{"formula": "Ga6As", "sg": "No. 166", "xc": "DFT (PBE)", "volumetric mass density [g/cm³]": 4.847, "average nearest-neighbour interatomic distance [Å]": 2.454, "lattice constant a [Å]": 8.203, "c-axis lattice parameter [Å]": 17.40, "average distance from the Ga site to its 6 nearest neighbors [Å]": 2.621}
{"formula": "MgMnCr4O8", "sg": "No. 119", "xc": "PBE+U", "formation energy per atom [eV/atom]": -2.48}
{"formula": "Ba2Sb", "sg": "No. 139", "xc": "DFT (PBE)", "DOS within ~0.2 eV of EF [states/eV per atom]": 0.664}
{"formula": "In6SbAs5", "sg": "P3m1", "xc": "MACE-MPA-0 (machine-learned potential)", "GH [GPa]": 18.94, "modulus of elasticity (Hill average) [GPa]": 50.32, "elastic stiffness constant C11 [GPa]": 80.05, "elastic stiffness constant C12 [GPa]": 35.54, "elastic stiffness constant C13 [GPa]": 30.48, "elastic stiffness constant C33 [GPa]": 86.31}